Simulation summary

BEEF-vdW on rev-vdW-DF2 geometries predicts that an ordered monolayer of the amine C4H11N (R-NH2 → RNH2*, R = butyl) on pristine (111) facet of Au (3.92 × 10¹⁴ molecules/cm², 2 per cell) (remark: not checked against measurements; without the herringbone reconstruction; not every molecule is bonded to the surface) has a reaction energy per molecule relative to the uncoated surface and gas-phase molecules (negative = favorable) of -0.56 eV.

r2SCAN+rVV10 on rev-vdW-DF2 geometries predicts that an ordered monolayer of the phosphonic acid C8H19O3P (R-PO(OH)2 → RPO3H* + H*, R = octyl, H* on a surface anion) on bare (100) surface of MgO (3.25 × 10¹⁴ molecules/cm², 2 per cell) (remark: not checked against measurements) has a reaction energy per molecule relative to the uncoated surface and gas-phase molecules (negative = favorable) of -3.07 eV.

rev-vdW-DF2 gives an ordered monolayer of the alkyne C14H26 (Ge-H* + R-C≡CH → Ge-CH=CHR*, R = dodecyl) on Ge(111), with one H on each top Ge atom (4.81 molecules per nm², 2 per cell) (remark: not checked against measurements) a reaction energy per molecule relative to the uncoated surface and gas-phase molecules (negative = favorable) of -2.92 eV and an areal reaction energy ΔE/A (uncoated surface and gas as reference, ΔE < 0 favorable) of -14.0 eV/nm².